Formula  Space group  System  Method  Remark  Result
cubic Mo  Im-3m, no. 229  freestanding 0.73 nm (111) film, 8 atomic layers, with 5.8 H atoms/nm² adsorbed in an ordered layer on the top face  DFT (r2SCAN)  -  relaxed interlayer spacing (layers 1 and 2 from the top) 0.752 Å; relaxed interlayer spacing (layers 2 and 3 from the top) 0.855 Å; relaxed interlayer spacing (layers 3 and 4 from the top) 0.883 Å
a vacancy of W beside O on Se's site in free-standing monolayer 2H-WSe2  -  -  hybrid DFT (HSE06)  the spin is unsure; such sites, shapes and spins missed their lab check  net spin moment (charge 0) 2 μB; net spin moment (charge -2) 0.0 μB
monoclinic HfO2  P21/c  F on O's site next to interstitial H, charge +1, spin 1/2, on the O site with 3 Hf at a mean 2.08 Å, about C1 symmetry, nucleus: Hf with 7 O at 2.05 to 2.24 Å, 3.34 Å from the atom with the most spin  hybrid DFT (HSE06)  hardly checked against measurements for such a metal; this charge is never the stable one; the orbital term is left out, and may be large; the isotropic part lacks core polarization  principal ¹⁷⁷Hf hyperfine value (smallest in size) 16.9 MHz; principal ¹⁷⁷Hf hyperfine value (middle in size) 19.4 MHz; principal ¹⁷⁷Hf hyperfine value (largest in size) 19.6 MHz
one HCl molecule on free-standing monolayer h-BN with a ten-atom hole (two fused rings) whose 8 rim atoms each carry one H  -  the relaxed defect's two sides differ, and one is called the upper  HSE06-D3(BJ) on r2SCAN+rVV10 geometries  r2SCAN+rVV10 missed its lab check on the few such cases measured; partly strain, at r2SCAN+rVV10's lattice constant  energy relative to the free gas (at the transition state for passing through) 0.304 eV; barrier to pass through the sheet from its physisorption well on the upper side 0.52 eV
gas-phase reaction Hf(iPr)Cl3 → HfCl3 + iPr  -  -  a collision-limit estimate on ωB97M(2)//PBE0-D3(BJ)  not checked against measurements  log10 of an upper bound on the high-pressure rate constant in s⁻¹ (200 °C) -13.2; log10 of an upper bound on the high-pressure rate constant in s⁻¹ (300 °C) -7.6; log10 of an upper bound on the high-pressure rate constant in s⁻¹ (400 °C) -3.6
Al6/Ag(111)  -  unreacted with the surface  RPBE  the same calculation in r2SCAN+rVV10 missed its lab check  energy of the heaped or upright form less the flat-lying form 0.48 eV
amorphous multicomponent oxide with In, Ga and Zn cations in a mole ratio of 4:2:3  -  In atom (with a share of the trapped electrons; neighbours O at 2.07, 2.21, 2.31 and 2.37 Å; nearest metal In at 2.75 Å; 5.71 Å from the defect) at interstitial H (charge -1; as a hydroxyl; nearest metals In at 2.6 Å, In at 2.7 Å, In at 3.0 Å, Zn at 3.0 Å and In at 3.2 Å)  HSE06 on r2SCAN geometries  such values missed their lab check, which had only other elements; a learned potential made the glass; metals trap two of the electrons, and in HSE06 such forms are almost never as stable as charge +1  quadrupole coupling C_Q of ¹¹⁵In -346 MHz; field-gradient asymmetry η 0.28
one Li atom on free-standing intact monolayer h-BN under 2% biaxial tension  -  at the transition state for passing through  r2SCAN+rVV10  -  deformation energy of the sheet 4.02 eV